Simulation summary

| Compound | Case | Theory | Remark | Energy of molecular adsorption, with negative values meaning bound [eV] |
|---|---|---|---|---|
| clean Ru(0001) surface | tricarbonyl(trimethylenemethane)ruthenium adsorbed on a full inhibitor layer of 1,2-ethanedithiol (bound by ethanedithiol → C2H5S2* + ½ H2; 3.2 per nm²), less one molecule per cell,, 1.57 nm² periodic slab model | r2SCAN+rVV10 | not checked against measurements; the inhibitors move aside, over an unknown barrier | -3.00 |
| W(110) surface covered by half a monolayer of oxygen on triply coordinated sites in a (2×1) pattern | tricarbonyl(trimethylenemethane)ruthenium adsorbed on a full inhibitor layer of (dimethylamino)trimethylsilane (bound by SiMe3(NMe2) → SiC3H9* + C2H6N*; 1.2 per nm²), 1.70 nm² periodic slab model | r2SCAN+rVV10 | not checked against measurements; the inhibitors move aside, over an unknown barrier | -0.89 |
| amorphous HfO₂ with 6.7 OH/nm² | HfCl4 adsorbed on a full inhibitor layer of octylphosphonic acid (bound by OctPO3H2 + OH* → PC8H17O3* + H* + H2O; 5.0 per nm²), less one molecule per cell,, 1.19 nm² periodic slab model | HSE06-D3(BJ)//r2SCAN+rVV10 | not checked against measurements; includes a rearrangement of the surface; one patch of a glass that a learned potential made; the reference layer relaxed to a lower form | -1.76 |
| clean TiN(100) | tris(acetylacetonato)rhodium adsorbed, 1.78 nm² periodic slab model | optB88-vdW//r2SCAN+rVV10 | not checked against measurements; crowded by its periodic images; the adsorbed molecule has a nearly broken bond | -4.28 |
| (101) surface of α-cristobalite SiO₂ with an areal chlorine density of 4.9 nm⁻² | MoOCl4 adsorbed, 1.63 nm² periodic slab model | optB88-vdW//r2SCAN+rVV10 | not checked against measurements | -0.60 |
| clean Cu(111) surface | HfCl4 adsorbed on a full inhibitor layer of 1,2-ethanedithiol (bound by ethanedithiol → C2H5S2* + ½ H2; 6.1 per nm²), less one molecule per cell,, 1.48 nm² periodic slab model | rev-vdW-DF2//r2SCAN+rVV10 | not checked against measurements; the reference layer relaxed to a lower form | -1.10 |
| a-Si₃N₄ with 4.3 NH₂/nm² and 4.3 NH/nm² | bis(cyclopentadienyl)nickel adsorbed, 1.16 nm² periodic slab model | HSE06-D3(BJ)//r2SCAN+rVV10 | not checked against measurements; one patch of a glass that a learned potential made; the slab has a lower form | -0.77 |